First-principles data

Calculations on a neutral palladium antisite on the indium site in rhombohedral Sc4Pd3In (#166) (periodic cell with 32 atoms) with r2SCAN yield a mean outward relaxation of the nearest neighbours around the defect of -0.026 Å and a largest atomic shift in the host crystal of 0.119 Å. Calculations on a neutral missing selenium atom (site 1 of 2) in tetragonal CsRbLi2Se2 (#99) (periodic cell with 48 atoms) with r2SCAN yield a mean outward relaxation of the nearest neighbours around the defect of 0.086 Å and a largest atomic shift in the host crystal of 0.087 Å. With r2SCAN, we obtain for a neutral Te vacancy (site 6 of 6) in Mg2CdZn3Te6 (P1) (24-atom cell) a mean outward relaxation of the nearest neighbours around the defect of -0.054 Å and a largest atomic shift in the host crystal of 1.244 Å. Calculations on a neutral missing platinum atom in rhombohedral Sc4Pt2AgCu (#166) (periodic cell with 32 atoms) with r2SCAN yield a mean outward relaxation of the nearest neighbours around the defect of 0.001 Å and a largest atomic shift in the host crystal of 0.052 Å. Calculations on a neutral aluminum antisite on the zinc site (next to 2 Al and 10 Zn) in cubic Zn7Al (#225) (periodic cell with 32 atoms) with r2SCAN yield a mean outward relaxation of the nearest neighbours around the defect of 0.008 Å and a largest atomic shift in the host crystal of 0.023 Å. Calculations on a neutral Y vacancy (next to 2 Ge, 1 S and 3 Se) in Y6Ge2Se3S (P-1) (36-atom cell) with r2SCAN yield a mean outward relaxation of the nearest neighbours around the defect of 0.029 Å and a largest atomic shift in the host crystal of 0.109 Å. With r2SCAN, we obtain for a neutral Zn vacancy (site 1 of 3) in CdZn3Te4 (P1) (32-atom cell) a mean outward relaxation of the nearest neighbours around the defect of -0.102 Å and a largest atomic shift in the host crystal of 0.172 Å. With r2SCAN, we obtain for a neutral Ga-on-Ru antisite in RuPdGa2 (Fm-3m) (32-atom cell) a mean outward relaxation of the nearest neighbours around the defect of 0.074 Å and a largest atomic shift in the host crystal of 0.074 Å. Calculations on a neutral missing zinc atom (site 3 of 3) in tetragonal Y2AgZn4Al3 (#115) (periodic cell with 30 atoms) with r2SCAN yield a mean outward relaxation of the nearest neighbours around the defect of -0.504 Å and a largest atomic shift in the host crystal of 1.943 Å. Calculations on a neutral missing zinc atom in tetragonal CaLa2Zn (#99) (periodic cell with 32 atoms) with r2SCAN yield a mean outward relaxation of the nearest neighbours around the defect of -0.032 Å and a largest atomic shift in the host crystal of 0.301 Å. With r2SCAN, we obtain for a neutral V-on-Zn antisite in VPd9Zn2 (P4/mmm) (48-atom cell) a mean outward relaxation of the nearest neighbours around the defect of -0.033 Å and a largest atomic shift in the host crystal of 0.045 Å. With r2SCAN, we obtain for a neutral tin antisite on the silicon site (site 1 of 3) in tetragonal Sn2Si3 (#119) (periodic cell with 30 atoms) a mean outward relaxation of the nearest neighbours around the defect of 0.167 Å and a largest atomic shift in the host crystal of 0.178 Å. Calculations on a neutral missing copper atom (site 2 of 2) in tetragonal NiCu2Si (#119) (periodic cell with 32 atoms) with r2SCAN yield a mean outward relaxation of the nearest neighbours around the defect of -0.042 Å and a largest atomic shift in the host crystal of 0.104 Å. With r2SCAN, we obtain for a neutral missing platinum atom in cubic ScRhPtZn (#216) (periodic cell with 32 atoms) a mean outward relaxation of the nearest neighbours around the defect of -0.088 Å and a largest atomic shift in the host crystal of 0.177 Å. Calculations on a neutral rhodium antisite on the yttrium site in trigonal Y3Rh2AgIn3 (#157) (periodic cell with 27 atoms) with r2SCAN yield a mean outward relaxation of the nearest neighbours around the defect of -0.127 Å and a largest atomic shift in the host crystal of 0.777 Å. With r2SCAN, we obtain for a neutral carbon antisite on the nitrogen site (site 2 of 3) in orthorhombic Hf2Zr4CN5 (#47) (periodic cell with 48 atoms) a mean outward relaxation of the nearest neighbours around the defect of -0.016 Å and a largest atomic shift in the host crystal of 0.025 Å.